LAK predicts that a 2D sheet of CdCl<sub>2</sub> [#166] (4-layer) has an E<sub>vac</sub> − E<sub>VBM</sub> of 8.46 eV.